## Pt3Sn(111) on HfSiO4(100) (zircon structure)
r2SCAN+rVV10 results
interfacial spacing d: 2.03 Å

## Fm-3m Pt(111) on Cmc21 Mg2PN3(100)
r2SCAN+rVV10 with HSE06 band edges results
remark: this method failed a lab check: a barrier's change between two metals on one substrate
Schottky barrier height for electrons: 3.38 eV
Schottky barrier height for holes: 1.77 eV

## hexagonal PtSn (10-11)/SiC (110) [F-43m]
r2SCAN+rVV10 results
minimum atom–atom distance between film and substrate: 2.15 Å
interface dipole Δ: -0.60 eV

## Mo3Ir on amorphous HfSiO4
DFT (r2SCAN) results
remark: a learned potential made the glass
metal work function after separation from the dielectric: 4.074 eV
unrelaxed Wad: 1.607 J/m^2

## Os3Ir/a-HfO2 gate stack
r2SCAN with HSE06 band edges results
remark: a learned potential made the glass; doubtful
Schottky barrier height for holes: 3.421 eV

## InxAl1−xP (x = 0.75)–ZnSe heterointerface on a (110) Ge substrate
HSE06 with spin–orbit coupling results
remark: this method failed a lab check: barrier for electrons
conduction-band offset (ZnSe minus In0.75Al0.25P): -0.083 eV

## Ag (111) on top of PbO (001) (litharge type)
r2SCAN+rVV10 results
remark: this method failed a lab check: a work of adhesion's change between two substrates
interfacial cleavage energy: 0.58 J/m^2
W_adh (upper limit 2 × metal surface energy): 0.58 J/m^2
Young contact angle θY: 122 deg

## GaN (0001)–Pt3Te4 interface
r2SCAN with HSE06 band edges results
remark: this method failed its lab check
Schottky barrier height for electrons: 1.04 eV
Schottky barrier height for holes: 2.11 eV